[optPBE-vdW] rhombohedral LaAuCu2(11-20) (space group R3m, rhombohedral), film thickness 4.3 Å: N(E) within ~0.2 eV of EF = 0.582 states/eV per atom
[PBEsol+SOC] L12 TiPd3 (space group Pm-3m): N(E) within ~0.4 eV of EF = 0.833 states/eV per atom
[DFT-r2SCAN] trigonal BeHg2Te3 (space group P3m1, trigonal), neutral Hg vacancy (V(Hg)) (site 1 of 4), 36-atom simulation cell: mean outward displacement of first-shell atoms from the defect site = -0.343 Å, maximum change in position of a host atom = 0.370 Å
[Hartree-Fock] orthorhombic ordered In0.25Ga0.75P0.25As0.75 (space group Pmm2, orthorhombic): calculated largest energy gap near the Fermi level = 7.071 eV, calculated HOMO-LUMO gap = 7.071 eV
[DFT-r2SCAN] trigonal Ba6As4BiSb (space group P31m, trigonal): polycrystalline transverse sound velocity = 1.736 km s⁻¹, elastic-constant Debye temperature TD = 169.8 K
[DFT-r2SCAN] monoclinic Ca2RhGeSn (space group C2/m, monoclinic): unit cell dimension a = 11.22 Å, b-axis lattice constant = 4.421 Å, lattice parameter c = 10.85 Å, density ρ = 5.292 g/cm3, mean distance to the closest neighbouring atom = 2.745 Å, lattice angle β of the conventional cell = 119.2 deg
[DFT-r2SCAN] CsVS2 (space group C2/c), (100) surface, 10.2 Å film: E_vac − EF = 3.08 eV
[r²SCAN+D3(BJ)] monoclinic NbW2MoS8 (space group Pm, monoclinic): avg. interlayer spacing = 6.048 Å
[optB88-vdW] orthorhombic Sr2Pd4GeAs3 (space group C222, orthorhombic): N(E) within ~0.4 eV of EF = 0.527 states/eV per atom
[DFT-PBEsol] monoclinic TiMo8 (space group C2/m, monoclinic): V/N = 15.3 Å3/atom
[DFT-r2SCAN] tetragonal Ta8Au(110) (space group I4/mmm, tetragonal), film thickness 6.8 Å: N(E) within ~0.2 eV of EF = 1.160 states/eV per atom
[SevenNet-l3i5 (machine-learned potential)] trigonal B3P2Sb (space group P3m1, trigonal), substitutional S on the P site (S(P)) (site 4 of 4), 1 in every 16 substituted: ΔE_sub = 0.39 eV
[DFT-HSE06] trigonal Mg2MnPd3(10-10) (space group P-3m1, trigonal), film thickness 3.8 Å (remark: not the ground state): E_vac − EF = 3.93 eV
[DFT-PBEsol] orthorhombic ordered Mg0.5Cd0.5S0.5Se0.5(100) (space group Pmn21, orthorhombic), film thickness 4.2 Å: E_vac − E_VBM = 6.27 eV
[DFT-r2SCAN] triclinic Ga6Al2N3As5 (space group P1, triclinic), neutral N vacancy (V(N)) (site 1 of 3), 32-atom simulation cell: mean outward displacement of first-shell atoms from the defect site = -0.007 Å, maximum change in position of a host atom = 0.443 Å
[HSEsol] Cs2CuAuCl2Br4 (space group I4/mmm), (100) surface, 14.9 Å film: E_vac − E_VBM = 6.59 eV